Task: estimate the MS-PBEl result for Ba5SrB2P2O6 [P-6m2].
Answer: energy of mixing ΔE_mix (reference states: Sr3BPO3 and Ba3BPO3, both in space group P63/mmc) -0.362 meV per atom